DFT results

In experiments on ZnCO3 (R-3c) at ambient pressure, the refractive index is 1.7. In experiments on ZnCO3 (smithsonite, R-3c) at ambient pressure, the size of the birefringence is 0.23 (at 589 nm).
Task: estimate the GGA-PBEsol result for calcite-type ZnCO₃ (at 20 GPa).
Answer: frequency of the lowest Γ-point optical mode (negative values denote imaginary frequencies) 136.9 cm-1, ε∞ (isotropic average) 3.592, directionally averaged long-wavelength refractive index 1.895 and birefringence (ne − no) -0.265

Q: What does GGA-PBE give for monoclinic ordered Ge₀.₅Sn₂.₅N₄ (No. 6)?
A: The elastic Debye temperature θD is 322.8 K.

Q: What does GGA-PBE give for tetragonal TaSiAs (No. 129) (+1% biaxial strain in the (001) plane, other dimensions held)?
A: The electronic DOS in a window of about ±0.2 eV centered on the Fermi energy is 0.269 states/eV per atom.

Q: What does PBE+U give for monoclinic Li₃FeNi₂O₆ (No. 12)?
A: The unit cell dimension a is 13.10 Å, the lattice parameter b is 2.875 Å, the unit-cell parameter c is 5.835 Å and the interaxial angle β in the conventional cell is 103.0 °.

Task: estimate the GGA-PBE result for orthorhombic WCrO₆ (No. 35) (on the lattice of WMoO6) (remark: doubtful).
Answer: harmonic average of the effective mass of holes over crystal directions 2.521 m_0

Task: estimate the GGA-PBE result for tetragonal MnAl₂Te₄ (No. 121) (+3.6% shear strain between [001] and [100]).
Answer: electron effective mass m* 0.71 m_0

Q: What does PBE+D3(BJ) give for W3MoS8 (Pmm2) (-1% biaxial strain in the (010) plane)?
A: The volume is 17.1 Å³/atom.

Q: What does GGA-PBEsol give for orthorhombic AgNi₂Sn (No. 25)?
A: The volume is 14.3 Å³/atom.